Calculated properties

Compound & System & Theory & Remark & Result \\
\hline
hydroxylated MgO(111), with 13.1 bridging OH per nm² & O atom (bonded to O of the surface; accepting 2 H bonds from O) of adsorbed atomic O, coverage 1.09 per nm² & r2SCAN ΔSCF on r2SCAN+rVV10 geometries & not checked against measurements; at best metastable, as a reacted form is lower; less sure, as electrons probably drifted into a level that the hole pulls down & core-level O 1s binding-energy shift (relative to O bonded to 2 H in gaseous H2O) -6.11 eV; final-state (screening) part of the O 1s shift (relative to O bonded to 2 H in gaseous H2O) -3.28 eV \\
a-Al$_2$O$_3$/a-InGaZnO$_4$ stack & O atom (bonded to 1 Ga at 1.92 Å, 1 Zn at 2.10 Å and 2 In at 2.15 to 2.29 Å; 6.9 Å into the amorphous InGaZnO4 from the interface) in a stack & PBEsol ΔSCF on HSE06 geometries & atoms' shifts narrowly missed their lab check; one small model of the interface & core-level O 1s binding-energy shift (relative to the mean line inside the amorphous InGaZnO4) -0.08 eV; initial-state part of the O 1s shift (relative to the mean line inside the amorphous InGaZnO4) -0.08 eV; final-state (screening) part of the O 1s shift (relative to the mean line inside the amorphous InGaZnO4) 0.00 eV \\